First-principles data

GGA-PBEsol gives the band of the Si-Si stretch of SiH3 bonded to Si (mixed with the motion of the slab's own bonds; one mode per cell) at the reacting site after the step Si2H6(g) → SiH3* + SiH3* (at neighbouring atoms of two dimers in one row (bare Si and bare Ge)) on otherwise H-covered Si(001)-2×1 (2.4 nm² cell) (remark: not checked against measurements; the product may have lower forms; less sure, as it couples to atoms that were held) a per-cell infrared absorption intensity for light polarized normal to the surface of 0.2 km/mol.